DFT results

1. ordered PdSn0.5Ge0.5 (Pmn2_1): DFT-LDA lattice constant a 3.580 Å, lattice constant b 6.090 Å, lattice constant c 6.239 Å, density 9.867 g/cm³, mean distance to the nearest neighbour 2.545 Å, shortest distance between two atoms 2.480 Å
2. ordered Hf0.25Ti0.75O2 (P2/m), substitutional nitrogen on the oxygen site (N_O) (site 1 of 4), 6.25% N doping: DFT-LDA lattice constant a 4.606 Å, lattice constant b 3.006 Å, lattice constant c 9.249 Å, mean distance from the doped site to its 3 nearest neighbours 2.021 Å, change in volume per atom 0.705 %
3. wurtzite magnesium telluride: GGA-PBE lattice constant a 4.607 Å, lattice constant c 7.499 Å, density 3.660 g/cm³, mean distance to the nearest neighbour 2.817 Å, shortest distance between two atoms 2.817 Å; vs measured: a = 4.54, c = 7.39 Å (wurtzite, 298 K), density = 3.85 g/cm³ (wurtzite)
4. SnSiO4 (C2221): GGA-PBEsol lattice constant a 7.208 Å, lattice constant b 7.235 Å, lattice constant c 7.477 Å
5. ordered W0.75Mo0.25S2 (Pmm2), substitutional phosphorus on the sulfur site (P_S) (site 2 of 4), 6.25% P doping: r²SCAN+D3(BJ) lattice constant a 3.183 Å, lattice constant b 12.18 Å, lattice constant c 5.510 Å, mean distance from the doped site to its 3 nearest neighbours 2.407 Å, change in volume per atom -0.744 %
6. ordered MgS0.5Se0.5 (P3m1), substitutional antimony on the selenium site (Sb_Se), 1-in-9 replacement: GGA-PBE lattice constant a 4.152 Å, lattice constant c 6.780 Å, mean distance from the doped site to its 4 nearest neighbours 2.770 Å, change in volume per atom 1.614 %
7. Ta2O5 (Cmmm), Cl substituting for O (site 3 of 3), 1 in 20: r²SCAN lattice constant a 3.859 Å, lattice constant b 13.42 Å, lattice constant c 3.833 Å, mean distance from the doped site to its 2 nearest neighbours 2.472 Å, change in volume per atom 2.880 %
8. Heusler VCo2Sn: GGA-PBE lattice constant a 6.018 Å, density 8.762 g/cm³, mean distance to the nearest neighbour 2.606 Å, shortest distance between two atoms 2.606 Å; vs measured: a = 5.96 Å (L2_1 Heusler)
9. zinc thioindate, ultrathin sheet: DFT-LDA lattice constant a 3.828 Å, height between the outermost atoms 9.306 Å
10. ordered Ge0.5Si0.5O2 (I4_1md), substitutional boron on the germanium site (B_Ge), 1-in-6 replacement: DFT-LDA lattice constant a 6.060 Å, lattice constant c 5.488 Å, mean distance from the doped site to its 6 nearest neighbours 1.929 Å, change in volume per atom -0.615 %
11. Mn6Ga2CN (P4/mmm), Cu substituting for Mn (next to 2 N), 8.33% Cu: GGA-PBE lattice constant a 3.823 Å, lattice constant c 7.579 Å, mean distance from the doped site to its 2 nearest neighbours 1.968 Å, change in volume per atom 1.662 %
12. cubic spinel trigermanium tetranitride, substitutional indium on the germanium site (In_Ge) (4-fold site), 16.7% In doping: GGA-PBEsol lattice constant a 8.420 Å, mean distance from the doped site to its 4 nearest neighbours 2.049 Å, change in volume per atom 7.112 %